First-principles data

Calculations on orthorhombic Ca3Ag9Al2 (Immm) with r²SCAN yield an average Bader volume per Ca atom of 14.8 Å^3, an average Bader volume per Ag atom of 24.4 Å^3 and an average Bader volume per Al atom of 15.3 Å^3.
With r2SCAN+rVV10, we obtain for monoclinic C8H10N8O2 (P21/c) a number of electrons in occupied 2p states per C atom of 2.7, an occupied C 2p band centre relative to the VBM of -4.77 eV, a number of electrons in occupied 1s states per H atom of 0.5, an occupied H 1s band centre relative to the VBM of -6.43 eV, a number of electrons in occupied 2p states per O atom of 5.1 and an occupied O 2p band centre relative to the VBM of -3.62 eV.
Calculations on monoclinic Sc3ZnO (C2/m) with r²SCAN yield an average Bader volume per Sc atom of 15.1 Å^3, an average Bader volume per Zn atom of 31.0 Å^3 and an average Bader volume per O atom of 12.6 Å^3.
Calculations on tetragonal Ag8Te (I4/mmm) with r²SCAN yield an elastic stiffness constant C11 of 113 GPa, an elastic stiffness constant C12 of 71.5 GPa, an elastic stiffness constant C13 of 78.8 GPa, an elastic stiffness constant C33 of 114 GPa, an elastic stiffness constant C44 of 31.8 GPa and an elastic stiffness constant C66 of 15.4 GPa.
Calculations on tetragonal ordered Hg0.5Cd0.5S (I-42d) with r2SCAN+rVV10 yield an enthalpy of formation of -0.5 eV/atom.
Calculations on Ca2TiWO6 (P21/c) with r2SCAN+U yield an average Bader volume per Ca atom of 11.4 Å^3, an average Bader volume per Ti atom of 6.8 Å^3, an average Bader volume per W atom of 10.7 Å^3 and an average Bader volume per O atom of 12.7 Å^3.
Calculations on orthorhombic NaAuThSe3 (Cmcm) with r2SCAN+rVV10 yield an occupied Se 4p band centre relative to the VBM of -2.38 eV.
Calculations on tetragonal La4TaN5 (I4) with r²SCAN yield a D(EF) with spin-orbit interaction of 0.32 per eV per atom and a cohesive energy Ec including the spin-orbit interaction of 6.18 eV/atom.
With r²SCAN, we obtain for monoclinic CsK2CuF6 (P21/c) a net magnetization of 0.0 μ_B/atom.
Calculations on hexagonal Ti5Sb3S (P63/mcm) with r²SCAN yield a DOS at the Fermi level of 0.65 per eV per atom.
Calculations on tetragonal LiAgBr2 (P-4m2) with r2SCAN+rVV10 yield an electron DOS effective mass of 0.33 mₑ, an effective density of states at the conduction band edge at 300 K of 4.8e+18 cm^-3, an energy offset of the second conduction band from the first of 2.27 eV, a hole effective mass mh* of 2.0 mₑ, a m*_DOS,h of 3.1 mₑ and an effective valence band density of states (300 K) of 1.4e+20 cm^-3.
With r2SCAN+U, we obtain for tetragonal Sr2MnTiO6 (P4/mmm) a B/G of 1.49, a longitudinal sound velocity of 8.09 km/s, a S-wave velocity VS of 4.81 km/s, a Debye velocity of 5.33 km/s, a Debye temperature (ΘD) of 704 K and a theoretical minimum κL of 1.9 W/mK.